[r²SCAN molecular dynamics] H/Cu(111) at a coverage of 1.5 atoms/nm², recoil ejection of Cu from the surface, outward kick perpendicular to the surface on the Cu atom (9 Cu-Cu plus 1 Cu-H surface bonds, 0.96 Å below the top atom), 0.66 nm² supercell at 0 K (remark: not checked against measurements): estimated outward translational kinetic energy of emitted CuH far from the surface, given a recoil of 4.851 eV = 0.13 eV, estimated outward translational kinetic energy of emitted CuH far from the surface, given a recoil of 7.049 eV = 2.34 eV